When Nb15SiB16 [Cmm2] is calculated with r²SCAN, the volume is 11.3 Å³/atom. When Nb3Te4 [P63/m] is calculated with r²SCAN, the density is 7.07 g/cm³, the energy above competing phases is -43 meV/atom, the cohesive energy is 4.60 eV/atom and the states at Fermi level is 0.47 per eV per atom. We ran r²SCAN on KO2 [Immm] (remark: the magnetic order is undecided) and found that its largest atomic moment is 0.32 μB, its magnetisation is 0.23 T and its lead of parallel spins over the best other order is 3 meV per magnetic atom. When NaNi2S2 [P-3m1] is calculated with r²SCAN, the volume is 15.6 Å³/atom. We ran r2SCAN+rVV10 on Sc3GaO6 [R-3] and found that its density is 4.42 g/cm³, its energy above competing phases is 11 meV/atom and its cohesive energy is 6.74 eV/atom. When the (001) surface of Ag2HgGeTe4 [I-4] is calculated with r2SCAN+rVV10 (remark: may be polar), the surface energy is 0.40 J/m2. We ran r2SCAN+rVV10 on the (11-23) surface plane of Ba3Bi2MgO9 [P63/mmc] (remark: may be polar) and found that its surface energy is 1.28 J/m2. When the (100) surface plane of MgCu2-type BaPd2 is calculated with r²SCAN, the surface energy is 0.92 J/m2. We ran r2SCAN+rVV10 on the (0001) surface plane of SrMg2N2 [P-3m1] and found that its surface energy is 1.19 J/m2. When the (123) surface plane of Ba3Ag11 [Immm] is calculated with the study of adsorption in HSE06+D4 (starting from r2SCAN's structures), the adsorption energy of S by HSE06+D4 is -2.02 eV. We ran r²SCAN on Ba3PdAs2 [R-3m] and found that its density is 5.31 g/cm³, its energy above competing phases is 14 meV/atom and its cohesive energy is 3.83 eV/atom. When Lu24Cu7WO48 [P1] is calculated with r2SCAN+U, the net magnetic moment is 0.01 μB/atom. We ran r2SCAN+rVV10 on GdSI [Pmmn] and found that its density is 5.02 g/cm³, its energy above competing phases is 14 meV/atom and its cohesive energy is 4.97 eV/atom. Experimentally, GdSI (hexagonal, P-6) has a density of 4.98 g/cm³ (X-ray density). When NaNdTi2O6 [Pmn21] is calculated with r²SCAN, the depth of the self-trapped hole's level is 1.46 eV and the hole self-trapping energy is 0.566 eV. When rock salt ZrAs is calculated with r²SCAN, the bulk modulus is 126 GPa. We ran r²SCAN on a He interstitial defect (He_{i}) in Co9Ge4B2 [I-42m] and found that its binding energy of one added He atom is -2.74 eV, its volume that one added He atom takes up is 5.3 Å³ and its change of the cell's net moment with one He atom added is 0.26 μB.